When alpha-Ti (-2.4% biaxial strain parallel to (10-10)) is calculated with HISS, the lowest optical phonon at the zone centre (negative if imaginary) is 75.97 cm⁻¹.
We ran PBEsol on ceria (CeO2) (space group Fm-3m) (+1% biaxial strain in the (001) plane) and found that its lowest optical phonon at the zone centre (negative if imaginary) is 268.0 cm⁻¹.
We ran PBEsol on Na2LiSe3 (space group Cm) and found that its lowest optical phonon at the zone centre (negative if imaginary) is 34.94 cm⁻¹.
When Mg4ZnSe5 (space group R3m) (on the lattice of Mg4ZnS5) is calculated with HSE06, the lowest optical phonon at the zone centre (negative if imaginary) is 21.58 cm⁻¹.
We ran PBEsol on Cd1 Se2 Te3 Zn4 (space group R3m) (-2% [1-100] uniaxial strain) and found that its lowest optical phonon at the zone centre (negative if imaginary) is 24.44 cm⁻¹.
We ran r2SCAN on In3 Ni1 Pd2 (space group P-3m1) (in the Pd2PtIn3 lattice) and found that its lowest optical phonon at the zone centre (negative if imaginary) is 44.09 cm⁻¹.
When O8 Pb1 Zr3 (space group P-43m) is calculated with PBEsol, the lowest optical phonon at the zone centre (negative if imaginary) is 69.90 cm⁻¹, the mean electronic relative permittivity is 6.200, the long-wavelength refractive index (mean over directions) is 2.490 and the birefringence (extraordinary less ordinary index) is 0.000.
When beta-ZrMo2O8 (-2% [100] uniaxial strain) is calculated with r2SCAN, the lowest optical phonon at the zone centre (negative if imaginary) is 67.97 cm⁻¹, the mean electronic relative permittivity is 4.515 and the long-wavelength refractive index (mean over directions) is 2.125.